Simulation summary

At the ωB97X-D3(BJ) level, gaseous SiMe3(O2CH)⁻ (doublet, anion of: (formato)trimethylsilane) (remark: the ion is at best metastable) shows a Hirshfeld spin population on the formato ligand of 0.95.